Ru(0001), with a quarter layer of O in hcp hollows (2×2), C atom (in C5CrO5; bonded to O and Cr, and to 3 Ru of the surface; one of 2 alike) of reacted Cr(CO)6 (split into C5CrO5 (on Ru) and CO (on Ru)), coverage 0.99 per nm²
functional: RPBE ΔSCF on r²SCAN+rVV10 geometries
remark: not checked against measurements; other products may be lower
core-level C 1s binding-energy shift (relative to C bonded to O and Cr in gaseous Cr(CO)6, after adding the adsorbate-free surface's work function): -2.91 eV

bare RuAl(110) surface, C atom (bonded to 3 H and N; C-N 1.44 Å; one of 2 alike) of intact adsorbed Ti(NMe2)4, coverage = 1.00/nm2
functional: RPBE ΔSCF on r²SCAN+rVV10 geometries
remark: not checked against measurements
core-level C 1s binding-energy shift (relative to C bonded to 3 H and N in gaseous Ti(NMe2)4, after adding the adsorbate-free surface's work function): -0.71 eV

amorphous SiO2 surface at a coverage of 4.1 OH per nm², C atom (in C2H8N, which has no bond to the surface; bonded to 3 H and N; one of 2 alike) of reacted HNMe2 (turned into C2H8N (with H from the slab, with no bond to the surface)), coverage = 0.69/nm2
functional: r²SCAN ΔSCF on r²SCAN+rVV10 geometries
remark: not checked against measurements; one small patch, and a learned potential made the glass; the surface is metastable, as it has a lower form; other products may be lower
core-level C 1s binding-energy shift (relative to C bonded to 3 H and N in gaseous HNMe2): 0.80 eV
initial-state part of the C 1s shift (relative to C bonded to 3 H and N in gaseous HNMe2): 1.55 eV
final-state (screening) part of the C 1s shift (relative to C bonded to 3 H and N in gaseous HNMe2): -0.75 eV

H-terminated Si(100)-(2×1) (one H per dimer atom), C atom (in C4H13N2Si; bonded to 3 H and N; one of 4 alike) of the adsorbed product of the step Si-H* + SiH(NMe2)3 → Si-SiH(NMe2)2* + HNMe2, coverage = 0.85/nm2
functional: r²SCAN ΔSCF on r²SCAN+rVV10 geometries
remark: not checked against measurements; the product may have lower forms
core-level C 1s binding-energy shift (relative to C bonded to 3 H and N in gaseous SiH(NMe2)3): -1.05 eV
initial-state part of the C 1s shift (relative to C bonded to 3 H and N in gaseous SiH(NMe2)3): 0.57 eV
final-state (screening) part of the C 1s shift (relative to C bonded to 3 H and N in gaseous SiH(NMe2)3): -1.62 eV

uncovered (110) face of molybdenum, C atom (bonded to 3 H and N; 5.1 Å above the adsorbate-free surface's top heavy atom; one of 4 alike) of intact adsorbed Sn(NMe2)4, coverage = 0.89/nm2
functional: RPBE ΔSCF on r²SCAN+rVV10 geometries
remark: not checked against measurements; at best metastable, as a reacted form is lower; the hole is probably overscreened in this small cell; a charge-transfer final state, so the main line may lie higher
core-level C 1s binding-energy shift (relative to C bonded to 3 H and N in gaseous Sn(NMe2)4, after adding the adsorbate-free surface's work function): -0.82 eV

β-Si3N4(0001) termination carrying 6.0 NH2 + 6.0 NH per nm², C atom (in C6H16HfN2; bonded to 3 H and N; one of 2 alike) of the adsorbed product of the step N-H* + N-Hf(NEtMe)3* → (N)2Hf(NEtMe)2* + HNEtMe (earlier: Hf(NEtMe)4 binds at N-H and loses NEtMe as HNEtMe), coverage = 0.67/nm2
functional: r²SCAN ΔSCF on r²SCAN+rVV10 geometries
remark: not checked against measurements; the product may have lower forms
core-level C 1s binding-energy shift (relative to C bonded to 3 H and N in gaseous Hf(NEtMe)4): -1.07 eV
initial-state part of the C 1s shift (relative to C bonded to 3 H and N in gaseous Hf(NEtMe)4): -0.41 eV
final-state (screening) part of the C 1s shift (relative to C bonded to 3 H and N in gaseous Hf(NEtMe)4): -0.66 eV

bare amorphous InGaZnO4 substrate, C atom (bonded to O and Co, and to O of the surface) of intact adsorbed CoCp(CO)2, coverage = 0.86/nm2
functional: r²SCAN ΔSCF on r²SCAN+rVV10 geometries
remark: not checked against measurements; one small patch, and a learned potential made the glass; a bond of the surface opens; less sure, as electrons probably drifted into a level that the hole pulls down
core-level C 1s binding-energy shift (relative to C bonded to O and Co in gaseous CoCp(CO)2): 0.44 eV
final-state (screening) part of the C 1s shift (relative to C bonded to O and Co in gaseous CoCp(CO)2): -1.47 eV

monoclinic HfO2(-111) hydroxylated to 2.3 bridged and 2.3 terminal OH groups/nm², C atom (in C12H27HfO3; bonded to O and 3 C; one of 3 alike) of the adsorbed product of the step O-H* + Hf(OtBu)4 → O-Hf(OtBu)3* + tBuOH, coverage = 0.76/nm2
functional: HSE06 ΔSCF on r²SCAN+rVV10 geometries
remark: not checked against measurements; the product may have lower forms
core-level C 1s binding-energy shift (relative to C bonded to O and 3 C in gaseous Hf(OtBu)4): 0.08 eV